Task: estimate the r2SCAN+rVV10 result for Tl2ZrB6O12 (space group R-3, rhombohedral).
Answer: calculated band gap 5.1 eV

Task: estimate the an optimally tuned hybrid with spin-orbit coupling result for InGe2SbO8 (space group C2/c, monoclinic).
Answer: calculated band gap 4.2 eV

Task: estimate the r2SCAN meta-GGA result for BaCaSn (space group Pnma).
Answer: calculated band gap 0.5 eV

Task: estimate the r2SCANh result for KPbBiF6 (space group Cmcm, orthorhombic).
Answer: calculated band gap 5.5 eV

Q: What does HSE06 hybrid DFT give for thallium fluoride (space group P4/nmm, tetragonal)?
A: The calculated band gap is 3.6 eV.

Q: What does HSE06 hybrid DFT give for B4AsP3 (space group P3m1, trigonal)?
A: The calculated band gap is 1.9 eV.

Q: What does r2SCAN meta-GGA give for CsMgInF6 (space group Imma, orthorhombic)?
A: The calculated band gap is 5.6 eV.

Task: estimate the r2SCAN+rVV10 result for GeTaS4 (space group P3m1, trigonal).
Answer: calculated band gap 0.0 eV

Q: What does HSE06 hybrid DFT give for BaZn2O3 (space group Immm)?
A: The calculated band gap is 3.2 eV.

Task: estimate the r2SCAN meta-GGA result for La2Ru2Al (space group Cmce, orthorhombic).
Answer: calculated band gap 0.0 eV

Q: What does r2SCAN meta-GGA give for potassium aluminum molybdate (space group P-3m1, trigonal)?
A: The calculated band gap is 4.4 eV.

Q: What does HSE06 hybrid DFT give for TlBiO2 (space group C2/c, monoclinic)?
A: The calculated band gap is 1.8 eV.